Computed values

1. polar orthorhombic (Pca21) HfO2 with uncompensated vacancies on 1.56% of the O sites, (111) film at -2% biaxial strain, Hf32O63 cell: r2SCAN+rVV10 mean Bader charge of Hf 2.69 e, mean Bader charge of O -1.36 e